HSE06-D3(BJ) on r²SCAN+rVV10 geometries gives one S atom on free-standing monolayer h-BN with a single-ring six-atom nanopore (at the point of landing) a computed HOMO–LUMO gap at the Γ point in a periodic sheet of 66 atoms of 3.27 eV.
HSE06-D3(BJ) on r²SCAN+rVV10 geometries predicts that one Si atom on free-standing monolayer h-BN with a four-atom hole (one B and its three neighbours) (where it lands) (remark: bonds of the sheet break open) has a computed HOMO–LUMO gap at the Γ point in a periodic sheet of 68 atoms of 2.71 eV.